Computed values

We ran r²SCAN+rVV10 on CO2 at the β-Si3N4(0001) surface with F and NH densities of 6.0 and 6.0 per nm² (0.67 intact molecules per nm²) and found that its shortest nonbonded distance from adsorbate O to surface H is 2.38 Å and its largest change in C-O bond length on adsorption is 0.003 Å.

When bis(ethylcyclopentadienyl)ruthenium adsorbed on a full inhibitor layer of methanethiol (bound by MeSH → CH3S* + ½ H2; 6.2 per nm²) on bare TiN(100) (1.78 nm² cell) is calculated with transition-state theory on optB88-vdW//r²SCAN+rVV10 (remark: not checked against measurements; with estimated vibrations), the Arrhenius activation energy of molecular desorption (250 °C) is 0.80 eV, the log10 of the rate constant of molecular desorption in s⁻¹ (150 °C) is 8.7, the log10 of the rate constant of molecular desorption in s⁻¹ (250 °C) is 10.6 and the log10 of the rate constant of molecular desorption in s⁻¹ (350 °C) is 11.8.

When Hf0.5Zr0.5O2:Ca (3.12 cat%) in the monoclinic P21/c phase with compensating V_O on 1.56% of sites (coherent with the (001) plane of the polar phase at +2% biaxial strain, in its own most stable orientation, one SQS supercell (Zr16Hf15CaO63)) is calculated with r²SCAN (remark: not checked against measurements), the energy relative to the polar Pca21 film is -79.7 meV per formula unit.

When Al in place of Hf at the 180° domain wall on (100) in polar orthorhombic (Pca21) Hf0.5Zr0.5O2 (with the tetragonal pattern kept and the polar layers in register, cations ordered in planes that alternate along c, charge -1, defect at (0, 0, 0) of the non-polar parent's cell, one defect per 51 Å² of wall, wall moving with oxygen staying in its cation tetrahedron) is calculated with LDA on r²SCAN+rVV10 geometries (remark: not checked against measurements; the fixed cell favours places midway through a step; depends on the cell's width; uncorrected for its images' field, which can attract the wall), the barrier for the wall to step through the defect (easier direction) is 0.097 eV, the barrier for the wall to step through the defect (harder direction) is 0.099 eV, the highest overall climb for the wall to pass the defect (easier direction) is 0.304 eV and the highest overall climb for the wall to pass the defect (harder direction) is 0.327 eV.

When antipolar orthorhombic Pbca Hf0.5Zr0.5O2 with a germanium cation fraction of 6.25% (coherent with the (111) plane of the polar phase at -2% biaxial strain, in its own most stable orientation, one SQS supercell (Hf15Zr15Ge2O64)) is calculated with r²SCAN (remark: not checked against measurements), the shortest edge of the pseudocubic cell is 4.988 Å, the middle edge of the pseudocubic cell is 5.032 Å and the longest edge of the pseudocubic cell is 5.214 Å.

We ran r²SCAN on an O atom (neighbours Ga at 1.82 Å (which has 5 O), Ga at 1.84 Å (4 O), Ga at 1.89 Å (4 O); 3.07 Å from the defect) at an O vacancy (charge +2; the missing O was bonded to 3 Ga; nearest metals Ga at 2.2 Å, Ga at 2.4 Å, Ga at 2.7 Å, Ga at 3.4 Å and Ga at 3.5 Å) in amorphous Ga2O3 (remark: such values missed their lab check; a learned potential made the glass) and found that its quadrupole coupling C_Q of ¹⁷O is 4.98 MHz and its field-gradient asymmetry η is 0.63.

When an isolated pair of neutral Si and In atoms (lowest electronic state found, spin-unrestricted) is calculated with scalar-relativistic r²SCAN, the expectation value of S² (2 Å apart) is 3.75 and the expectation value of S² (2.2 Å apart) is 3.75.

We ran r²SCAN on a free-standing 0.66 nm diameter [110] nanowire of Al (space group Fm-3m) (6 atoms per repeat) (remark: not checked against measurements) and found that its excess energy over the bulk crystal (0 K) is 0.688 eV/atom and its excess energy per nominal surface area (0 K) is 1.14 J/m².